Computed values

[rev-vdW-DF2] ScI3* + Al* → AlI* + ScI2* on Al3Sc(111) (mixed Al/Sc termination): Sc-I bond length in the transition state (breaking bond) = 4.82 Å, I-Al bond length in the transition state (forming bond) = 2.56 Å, magnitude of the imaginary frequency at the transition state in the rigid-slab approximation = 18 cm⁻¹, q_ads(TS), net Bader charge = -0.15 e, zero-point energy correction to the forward activation energy = 0.00 eV